CaLu6SnO12 (space group R3) was studied in HSE06, where its calculated band-gap energy equals 5.40 eV. Within r²SCAN, MgSc3GeN5 (space group Pm) is found to have a calculated band-gap energy of 1.21 eV. K2TlBi2F10 (space group P21/c) was studied in HSE06, where its calculated band-gap energy equals 2.63 eV. SrO (space group I-43d) was studied in DD-r²SCANH with spin-orbit coupling, where its calculated band-gap energy equals 5.06 eV. Measurements on SrO (phase not stated) find a band gap of 5.7 eV (indirect, approximate). TiFeCoSi (space group Fm-3m) was studied in r²SCAN, where its calculated band-gap energy equals 0.00 eV. Sc2Ge2Te5 (space group Cm) was studied in r²SCAN+rVV10, where its calculated band-gap energy equals 0.00 eV. Within r²SCAN+rVV10, Mg5P2Te2 (space group P-3m1) is found to have a calculated band-gap energy of 1.51 eV. Within r²SCAN+U, CuNiHfO4 (space group P2/c) is found to have a calculated band-gap energy of 0.89 eV. Within r²SCAN+U, Na4Fe3OsO12 (space group P-1) is found to have a calculated band-gap energy of 0.00 eV. Sc2ZrTaN5 (space group P63/mmc) was studied in r²SCAN, where its calculated band-gap energy equals 0.00 eV. HgCdSi2P4 (space group I-4) was studied in r²SCAN+rVV10, where its calculated band-gap energy equals 1.54 eV. Within r²SCAN, K4FeTe3 (space group Pnma) is found to have a calculated band-gap energy of 1.69 eV. ThB (space group Pnma) (no spin) was studied in r²SCAN, where its calculated band-gap energy equals 0.00 eV. In the lab, ThB (phase not stated) shows a band gap of 0 eV (a metal, no gap). ZrSe2S (space group P21/m) was studied in G0W0 with spin-orbit coupling, where its calculated band-gap energy equals 1.48 eV. FrK2As (space group Fm-3m) was studied in HSE06, where its calculated band-gap energy equals 1.14 eV. NdNi2SbO6 (space group P63/m) was studied in r²SCAN+U+rVV10 (remark: 4f levels left out), where its calculated band-gap energy equals 3.24 eV. Within r²SCAN+rVV10, Ga3Br5 (space group R3) is found to have a calculated band-gap energy of 2.94 eV. LiMn5Te6 (space group P-31m) was studied in r²SCAN, where its calculated band-gap energy equals 0.00 eV. CsLiSn2 (space group Fd-3m) was studied in HSE06, where its calculated band-gap energy equals 0.73 eV. ScTi3Mo2Al2 (space group P-4m2) was studied in PBEsol, where its calculated band-gap energy equals 0.00 eV. Within r²SCAN, AuGe2BO6 (space group P-1) (remark: without spin-orbit coupling) is found to have a calculated band-gap energy of 0.10 eV. PbMg2O4 (space group Imma) was studied in HSE06, where its calculated band-gap energy equals 2.54 eV. MgSnP2 (space group I-42d) was studied in HSE06, where its calculated band-gap energy equals 2.11 eV. MgPdTe (space group F-43m) was studied in r²SCAN, where its calculated band-gap energy equals 0.00 eV.